DFT results

Compound, Space group, System, Functional, Remark, Result
O(2×1)/Mo(110) with threefold-hollow adsorption at θ_O = 0.5, -, "surface Mo atom (bonded to O and 10 Mo, and to I of the adsorbate; 1.1 Å below the adsorbate-free surface's top heavy atom; one of 4 alike) beside intact adsorbed HfI4, 0.89 nm⁻² coverage", r2SCAN on r2SCAN+rVV10 geometries, -, "ground-state partial charge on Mo from Bader analysis 0.39 e; Q_Bader of Mo (final state, incl. core-hole charge) -0.06 e; CLS_max − CLS_min for Mo 3d5/2 over like atoms (initial state) 0.22 eV"
gaseous ReO(NMe2)⁺, -, "quartet, cation of: (dimethylamido)oxorhenium", B2GP-PLYP-D3(BJ)//ωB97X-D3(BJ), "the doublet is spin-contaminated, so the true gap may differ much", change in electronic energy from quartet to doublet 0.36 eV
amorphous Al2O3 film surface with an areal OH density of 7.2/nm², -, "reaction O-H* + MoOCl4 → O-MoOCl3* + HCl at a full inhibitor layer of ethanol (bound by EtOH + OH* → C2H5O* + H2O; 5.4 per nm²), less one molecule per cell,, 1.11 nm² of surface per supercell", rev-vdW-DF2//r2SCAN+rVV10, not checked against measurements; one patch of a glass that a learned potential made; the slab has a lower form, E(adsorbed products) − E(separated reactants) 0.49 eV; ΔEr for non-interacting reactants going to non-interacting products -0.10 eV
gaseous WFCl4, -, name: tetrachlorofluorotungsten, B2GP-PLYP-D3(BJ)//ωB97X-D3(BJ), not checked against measurements, vertical ionization energy 8.68 eV; IP_ad 8.46 eV; vertical first electron affinity 2.82 eV; EA_ad 3.11 eV; vertical electron detachment energy of the anion 3.38 eV
clean amorphous HfO2 surface, -, "reaction Hf(acnac)2* + Hacnac(g) → Hf(acnac)3* + H* (on O) (acnac = 4-iminopent-2-en-2-olate) at a top Hf atom (originally bonded to 5 O), periodic surface cell, 1.19 nm² in area", HSE06-D3(BJ)//r2SCAN+rVV10, not checked against measurements; a state may be metastable; crowded by its periodic images; one patch of a glass that a learned potential made, reaction energy of the ligand's uptake -1.38 eV
the gas-phase reaction Ru(EtCp)2 + C6H5OH → Ru(OC6H5)(EtCp) + EtCpH, -, "second reactant: a molecular model of a phenolic hydroxyl; surface modeled: an oxidised carbon mask, or a resist; EtCpH: 1-ethylcyclopentadiene", ωB97X-D3(BJ), "the new group bends back onto the metal, which a surface may not allow", length of the new ruthenium–oxygen bond in the first reaction product 2.03 Å; Mayer bond order of the first product's new ruthenium–oxygen bond 0.56; Hirshfeld charge of Ru in the first product 0.33 e
"RhCl(CO) + NH3 → RhH(NH2)Cl(CO) (gas phase, oxidative addition)", -, -, ωB97X-D3(BJ), -, transition-state entropy relative to the separated reactants at 298 K and 1 bar for the triplet pathway -117.7 J/(mol K); zero-point vibrational energy (ZPVE) contribution to the enthalpy of activation from the isolated reactants on the triplet surface -8.9 kJ/mol
the reaction C2H2* → CHC* + H* on Si-terminated NbSi2(10-12), -, -, harmonic transition-state theory on r2SCAN+rVV10//rev-vdW-DF2, the same calculation in rev-vdW-DF2 missed its lab check on barriers, "log10(kf/s⁻¹) at 200 °C 2.9; log10(kf/s⁻¹) at 300 °C 4.7; log10(kf/s⁻¹) at 400 °C 5.9; log10 of the reverse rate constant in s⁻¹ at 300 °C, per site at unit coverages 3.0; log10 of the reaction probability per incident gas molecule at 300 °C 0.0"
w-Al0.75Sc0.25N:B with B at 8.33% of cation sites, -, "fully relaxed, single Al32Sc12B4N48 SQS", DFT-LDA, the same calculation in r2SCAN+rVV10 missed its lab check, kt² 20.0 %
amorphous InGaZnO4, -, "Ga atom (bonded to 5 O; 3.53 Å from the defect) at interstitial H (charge -1; as H on metal; nearest metals Zn at 1.6 Å, In at 2.1 Å, Zn at 2.8 Å, In at 3.0 Å and Ga at 3.3 Å)", r²SCAN, such values missed their lab check; a learned potential made the glass; usually not the lowest form at this charge, quadrupole interaction constant C_Q of the ⁷¹Ga nucleus 11.8 MHz; asymmetry parameter η of the electric field gradient tensor 0.47
elementary step HCN* → CH* + N* on the Si-terminated (210) surface of HfSi (cell with b < c < a), -, -, harmonic transition-state theory on RPBE//rev-vdW-DF2, -, "log10(kf/s⁻¹) at 200 °C 5.1; log10(kf/s⁻¹) at 300 °C 6.5; log10(kf/s⁻¹) at 400 °C 7.5; log10 of the reverse rate constant in s⁻¹ at 300 °C, per site at unit coverages -1.3; log10 of the reaction probability per incident gas molecule at 300 °C -2.5"
second intermediate in the aqueous cleavage of the Ge-H bond of Ge(SiH3)2(OH)-H (a cluster model of SiGe) by OH⁻, -, "3 further explicit waters, etchant at 1 mol/L, associative path; at this point: with the bond broken and a new group on the center", ωB97M-V/SMD//B3LYP-D4, -, central Ge atomic charge (IAO) 0.82 e; IAO charge on the leaving H -0.61 e
nitrided SiO2 layer on the basal faces of 4H-SiC, -, C atom (bonded to 4 Si at 1.85 to 1.97 Å; 3.7 Å from the defect's centre; 3.9 Å into the 4H-SiC from the interface at the Si face (0001) of 4H-SiC) at interstitial H (charge -1; 2.5 Å into the 4H-SiC from the interface at the Si face (0001) of 4H-SiC) in a stack, HSE06 ΔSCF, atoms' shifts narrowly missed their lab check; one small model of the interface, "ΔBE (C 1s, same atom, with defect minus without) -0.61 eV"
oxygen vacancy (V_O) in amorphous indium gallium zinc oxide with In:Ga:Zn = 3:1:1, -, model 8 (168 atoms/cell), HISS, a learned potential made the glass; not checked against measurements, "minimax barrier for long-range diffusion starting at the lowest-energy site, charge state +2 1.81 eV"
gaseous Ti(NEtMe), -, name: (ethylmethylamido)titanium, ωB97M-V//ωB97X-D3(BJ), not checked against measurements, vertical electron detachment energy of the anion 0.80 eV
α-cristobalite SiO2(101) surface with 4.9 single silanol groups per nm², -, "Al atom (bonded to F and 2 C, and to O of the surface) of intact adsorbed AlMe2F, 0.61 nm⁻² coverage", r2SCAN+rVV10, -, internuclear distance of the aluminum-fluorine bond 1.74 Å; smallest bonded Al–C distance 1.94 Å; longest Al–C bond length 1.95 Å; d(Al–O_surf) 1.95 Å; vertical distance above the highest heavy atom of the adsorbate-free surface 1.6 Å
CoSi, No. 198, ruthenium on the silicon site (RuSi), r²SCAN, it's magnetic in only some functionals, "defect relaxation volume (216-site supercell) 6.8 Å^3; d_min(defect–Co) 2.45 Å; displacement of the Ru defect atom from its site center 0.06 Å; Bader charge of the Ru defect atom -0.22 e; local magnetic moment of the Ru defect atom, positive when parallel to the cell's total moment 1.03 μB"
α-PbO2-type TiO2 with 3 Ce substituted for Ti per 8 formula units, -, "stress-free P1 structure, one SQS configuration", r2SCAN+rVV10, not checked against measurements; the α-PbO2-type cell is partly reconstructed; the α-PbO2-type cell's phonons weren't tested, shortest cell length 5.046 Å; middle lattice parameter 5.109 Å; longest lattice parameter 5.636 Å; Vf.u. 36.23 Å^3; maximum deviation of the atoms from their ideal crystallographic positions 0.52 Å
organosilica glass (SiCOH) with Si:CH3 = 3:2 (model composition Si27C18O45H54), -, "one HCl molecule, deepest energy well in a single cell, centered 2.67 Å from the closest atom of the undisturbed matrix, with a closest contact of 1.80 Å between H and O", rev-vdW-DF2 on r2SCAN+rVV10 geometries, not checked against measurements; the glass is a bond-switching model, "insertion energy (from the gas phase, negative when bound) -0.36 eV"
gaseous InF3(PMe3), -, name: trifluoro(trimethylphosphine)indium, ωB97M-V//ωB97X-D3(BJ), -, P 3p contribution to the orbital from which the electron is removed in vertical ionisation 42 %; F 2p contribution to the orbital from which the electron is removed in vertical ionisation 27 %; C 2p contribution to the orbital from which the electron is removed in vertical ionisation 9 %; H 1s contribution to the orbital from which the electron is removed in vertical ionisation 8 %; P 3s contribution to the orbital from which the electron is removed in vertical ionisation 5 %; r_rms of the orbital vacated on vertical ionisation 2.2 Å
surface reaction Si2H6* + F* → SiH3SiH2* + HF* on the Si-terminated Mo3Si(110) surface, -, -, harmonic transition-state theory on optB88-vdW//rev-vdW-DF2, the same calculation in rev-vdW-DF2 missed its lab check on barriers; an adsorbate has partly split, "base-10 logarithm of the per-site forward rate constant in s⁻¹ at 200 °C and unit coverages -0.3; base-10 logarithm of the per-site forward rate constant in s⁻¹ at 300 °C and unit coverages 2.0; base-10 logarithm of the per-site forward rate constant in s⁻¹ at 400 °C and unit coverages 3.7; log10 of the reverse rate constant in s⁻¹ at 300 °C, per site at unit coverages 8.0"
Si–H bond cleavage in the silicon cluster model SiH(SiH3)2-H by OH⁻ in aqueous solution, -, "6 extra explicit H2O, [etchant] = 1 M, associative pathway", r2SCAN-D4/SMD//B3LYP-D4, this method missed its lab check, "Gibbs free energy of association of the separated reactants into the reactant complex at 25 °C 27.3 kJ/mol; relative Gibbs energy of TS1 (Si-O formation, 25 °C, separated reactants taken as zero) 54.0 kJ/mol; Gibbs free energy of the intermediate (adduct) relative to the separated reactants at 25 °C 39.9 kJ/mol; ΔG(TS2, Si–H cleavage + H transfer) vs. separated reactants at 25 °C 60.3 kJ/mol; free energy of the product complex with respect to the isolated reactants at 25 °C -57.0 kJ/mol"
Ru, No. 225, (111) coherent twin boundary, LDA on r2SCAN geometries, not checked against measurements, fault energy per unit area -244 mJ/m²
CHCCHCHCHC_ads on platinum (111), -, -, rev-vdW-DF2, this method missed its lab check, energy of formation from CH4(g) and H2(g) 6.03 eV
gas-phase ion-pair formation e⁻ + SiHEt2 → SiEt2⁺ + H⁻ + e⁻, -, -, B2GP-PLYP-D3(BJ)//ωB97X-D3(BJ), not checked against measurements, thermochemical threshold at 0 K 9.75 eV
gas-phase metathesis Ni(C3H5)(C5H5) + AlH(CH3)2 → NiH(C5H5) + Al(CH2CHCH2)(CH3)2, -, -, ωB97X-D3(BJ), -, reacting Ni-C bond length in reactant 1 1.94 Å; Mayer bond order in reactant 1 of the Ni–C bond involved in the reaction 1.96; Hirshfeld atomic charge on nickel in reactant 1 0.10 e; internuclear distance of the reacting Al–H bond in the second reactant 1.59 Å; Mayer bond order of the second reactant's reacting aluminum–hydrogen bond 0.94; Hirshfeld atomic charge q(Al) in the second reactant 0.55 e
F_O in amorphous In-Ga-Zn-O (In:Ga:Zn = 1:1:4), -, "O site, originally CN = 4 with r(O–Zn) = 1.99, 2.03, 2.04, 2.09 Å", HISS, a learned potential made the glass; not checked against measurements; one site in one model, Ec − ε(+1/-1) -0.55 eV
bond cleavage in C2H5* yielding CH3* and CH2* on the Sc/Si-terminated (010) facet of ScSi (axes chosen so that c < a < b), -, -, harmonic transition-state theory on RPBE//rev-vdW-DF2, the program warned about an electronic state, "log10 of the reverse rate constant in s⁻¹ at 300 °C, per site at unit coverages 0.0"
cyclo[CH(SiI)CHCHCHCH]* → cyclo[CH(Si)CHCHCHCH]* + I* on CsCl-type RuSi(110) with mixed Ru/Si termination, -, -, optB88-vdW//rev-vdW-DF2, not checked against measurements, reaction energy for separately adsorbed reactants and products 0.12 eV
wurtzite AlN:B with 8.33% cation substitution and B columns running along the c axis, -, "σ = 0, Al44B4N48 supercell", GGA-PBEsol, -, "static k value perpendicular to the c-axis at fixed strain 8.56; εzz (static, z ∥ c) at constant strain 10.05"
Rh, No. 225, "cleavage along the (100) plane, fracture between adjacent planes of atoms initially 1.90 Å apart", r²SCAN, not checked against measurements, "relaxed W_sep (1×1 cell, total for the two surfaces) 5.31 J/m²; ideal work of separation W_sep to create two unrelaxed surfaces 5.44 J/m²; ideal cleavage strength (rigid separation) 36.5 GPa; separation δ at maximum traction 0.54 Å; rigid W_sep per broken bond 0.61 eV"
aqueous cleavage of the Si-H bond of Si(NH2)3-H (a cluster model of hydrogen-rich nitride or polysilazane) by water, -, "+3 explicit H2O, pure H2O, associative", LC-ωPBE-D3(BJ)/SMD//B3LYP-D4, "this method missed its lab check; probably overstates the barrier, as another protonated group would leave first", "Gibbs free energy barrier at 25 °C (largest rise from the reactants or any preceding minimum, including off-path minima) 92.4 kJ/mol; per-bond log10 TST rate (rate in s⁻¹) in water alone at T = 25 °C -3.4"